{"compound": "AB-type Ir-on-Ir(211) thermal ALD (A = Ir(acac)3, B = NH₃)", "system": "doses: 10 Pa for 2 s then 100 Pa for 10 s, with 5 s purges, acac: acetylacetonate", "method": "a mean-field microkinetic model on rev-vdW-DF2 (worse than guessing on published processes)", "remark": "this model missed its lab check; every site acts as a step edge in the model; the model has no sink for the precursor's carbon, so any that stays limits growth; the precursor may go on decomposing, so the real window may end far lower; the film may be impure", "T_low of the atomic layer deposition window, scanned from 50 to 400 °C [°C]": 275}
{"compound": "three-step Ru(butadiene)(ethylbenzene)/O₂/H₂ thermal ALD process for Ru on Ru(0001)", "system": "doses: 10 Pa for 2 s then 100 Pa for 10 s then 100 Pa for 10 s, with 5 s purges, PhEt: ethylbenzene", "method": "a mean-field microkinetic model on RPBE//rev-vdW-DF2 (worse than guessing on published processes)", "remark": "this model missed its lab check; the precursor already loosens a ligand as it lands; the model has no sink for the precursor's carbon, so any that stays limits growth; near this end, the lack of growth may be false, as a ligand can't leave in the model", "T_low of the atomic layer deposition window, scanned from 50 to 400 °C [°C]": 200}
{"compound": "three-step CpMo(CO)2(NO)–O₃–H₂ sequence for thermal ALD of Mo on Mo(111)", "system": "doses: 10 Pa for 2 s then 100 Pa for 10 s then 100 Pa for 10 s, with 5 s purges", "method": "a mean-field microkinetic model on rev-vdW-DF2 (worse than guessing on published processes)", "remark": "this model missed its lab check; the precursor already loosens a ligand as it lands; the model has no sink for the precursor's carbon, so any that stays limits growth; saturation is unsure, as dense layers rebuild the surface; rests on which adsorbates are assumed to crowd each other; the precursor may go on decomposing, so the real window may end far lower; the film may be impure; by-products leave only because the model's crowding weakens their binding", "T_low of the atomic layer deposition window, scanned from 50 to 400 °C [°C]": 325}
{"compound": "thermal atomic layer deposition of Co on Co(0001) using Co(CO)₃(NO), O₂ and NH₃, pulsed in that order", "system": "doses: 10 Pa for 2 s then 100 Pa for 10 s then 100 Pa for 10 s, with 5 s purges", "method": "a mean-field microkinetic model on r2SCAN+rVV10//rev-vdW-DF2 (worse than guessing on published processes)", "remark": "this model missed its lab check; the model has no sink for the precursor's carbon, so any that stays limits growth; the window has gaps", "T_low of the atomic layer deposition window, scanned from 50 to 400 °C [°C]": 50}